Tris(acetylacetonato)rhodium adsorbed on a full inhibitor layer of aniline (bound by aniline → C6H6N* + ½ H2; 1.9 per nm²), less one molecule per cell, on bare Ru(0001) slab (1.57 nm² of surface per supercell) was studied in transition-state theory on rev-vdW-DF2//r2SCAN+rVV10 (remark: not checked against measurements; with estimated vibrations), where its k_B T² d ln k_des/dT for molecular desorption at 250 °C equals 1.45 eV, its log10 of the first-order rate constant for molecular desorption in s⁻¹ at 150 °C equals 5.4, its log10 of the first-order rate constant for molecular desorption in s⁻¹ at 250 °C equals 8.8 and its log10 of the first-order rate constant for molecular desorption in s⁻¹ at 350 °C equals 11.0.
The reaction [C4H9S]* + MoO2(acac)2 → acac* + [C4H9S]MoO2(acac) (MoO2(acac)2 = bis(acetylacetonato)dioxomolybdenum) at a full inhibitor layer of butanethiol (bound by BuSH → C4H9S* + ½ H2; 6.1 per nm²) on bare W(110) slab (1.48 nm² supercell, gas pressure 10 Pa) was studied in transition-state theory on rev-vdW-DF2//r2SCAN+rVV10 (remark: not checked against measurements; from a constrained structure, not a true saddle; its electronic state is in doubt; the final products' energy is unknown; with estimated vibrations), where its common logarithm of the net per-site reaction rate in s⁻¹ at 150 °C, competition from other reactions ignored equals -98.9, its common logarithm of the net per-site reaction rate in s⁻¹ at 250 °C, competition from other reactions ignored equals -81.2 and its common logarithm of the net per-site reaction rate in s⁻¹ at 350 °C, competition from other reactions ignored equals -69.1.
Within optB88-vdW//r2SCAN+rVV10, H2 adsorbed on TiN(111) with a full layer of O in the places of the next N, and H on one O in three, carrying the product of O-H* + MoOCl4 → O-MoOCl3* + HCl (0.93 nm² of surface per supercell) (remark: not checked against measurements; the precursor's own reaction is doubtful) is found to have a molecular E_ads, negative for exothermic adsorption of -0.12 eV.
Within transition-state theory on optB88-vdW//r2SCAN+rVV10, triisobutylaluminium adsorbed on a full inhibitor layer of (dimethylamino)trimethylsilane (bound by SiMe3(NMe2) + H* → SiC3H9* + C2H7N; 0.7 per nm²) on amorphous SiO2 with a methylated surface, used as a model of SiOCH, having 2.8 Si-CH3 and 1.4 OH per square nanometer (1.45 nm² supercell, gas pressure 10 Pa) (remark: not checked against measurements; one patch of a glass that a learned potential made; the slab may have a lower form; with estimated vibrations) is found to have a log₁₀ of the equilibrium fractional surface coverage of the undissociated molecule at 250 °C, reactions excluded of -4.7.
Within transition-state theory on ωB97M-V//r2SCAN+rVV10, the reaction [C7H5O2]* + HfCl4 → Cl* + [C7H5O2]HfCl3* at a full inhibitor layer of benzoic acid (bound by PhCOOH + OH* → C7H5O2* + H2O; 5.0 per nm²), less one molecule per cell, on amorphous HfO2 with 6.7 OH per 100 Å² of surface (1.19 nm² supercell, gas pressure 10 Pa) (remark: not checked against measurements; an unconfirmed saddle; one patch of a glass that a learned potential made; with estimated vibrations) is found to have a log10 of the first-order rate constant for reaction of the adsorbed species, in s⁻¹, at 250 °C of 9.3.
MoCl5 adsorbed on a full inhibitor layer of butyltrihydroxysilane (bound by Si(nBu)(OH)3 → SiC4H11O3* + ½ H2; 5.2 per nm²), less one molecule per cell, on bare Mo(110) slab (1.54 nm² of surface per supercell) was studied in transition-state theory on optB88-vdW//r2SCAN+rVV10 (remark: not checked against measurements; each molecule is taken to wait as the bound ion; the adsorbed precursor is ionized, so this holds only at about one per cell; the reference layer relaxed to a lower form; with estimated vibrations), where its k_B T² d ln k_des/dT for molecular desorption at 400 °C equals 1.59 eV, its log10 of the first-order rate constant for molecular desorption in s⁻¹ at 250 °C equals 1.5, its log10 of the first-order rate constant for molecular desorption in s⁻¹ at 400 °C equals 4.9 and its log10 of the first-order rate constant for molecular desorption in s⁻¹ at 550 °C equals 7.1.
An inhibitor layer of dichlorodimethylsilane (bound by SiMe2Cl2 → SiC2H6Cl* + Cl*) on bare Cu(111) (1.48 nm² cell) was studied in RPBE//r2SCAN+rVV10 (remark: r2SCAN+rVV10 missed its lab check on layers' densities and losses; this layer may not form), where its incremental reaction energy per molecule from 0 to 0.7 molecules per nm² equals 0.66 eV.
Within optB88-vdW//r2SCAN+rVV10, the reaction [C8H17O3P]H* + HfCp(NMe2)3 → [C8H17O3P]Hf(C5H5)(NMe2)2* + HNMe2 (HfCp(NMe2)3 = (cyclopentadienyl)tris(dimethylamido)hafnium) at a full inhibitor layer of octylphosphonic acid (bound by OctPO3H2 + NH2* → PC8H18O3* + NH3; 4.3 per nm²), less one molecule per cell, on a-Si3N4 surface bearing 4.3 NH2 groups and 4.3 NH groups per nm² (1.16 nm² of surface per supercell) (remark: not checked against measurements; its edge-sharing tetrahedra may be unusually reactive; one patch of a glass that a learned potential made; the reference layer relaxed to a lower form; the slab has a lower form) is found to have a transition-state level, with the zero of energy at the separated reactants of 0.75 eV, an E_TS − E_IS, with the adsorbed state as initial state (IS) of 1.72 eV, an energy change of reaction from isolated reactants to adsorbed products of -0.91 eV and a ΔE_r for non-interacting reactants going to non-interacting products of 0.06 eV.
The reaction O-H* + Hf(NO3)4 → O-Hf(NO3)3* + HNO3 on w-CoO(0001) with a bridging OH density of 5.7 × 10¹⁴ cm⁻² (Co native oxide model) (1.40 nm² of surface per supercell) was studied in rev-vdW-DF2//r2SCAN+rVV10 (remark: not checked against measurements; this method nearly closes the oxide's gap), where its energy change of reaction from isolated reactants to adsorbed products equals -1.29 eV, its ΔE_r for non-interacting reactants going to non-interacting products equals -1.18 eV and its ΔE_des (gaseous product) equals 0.11 eV.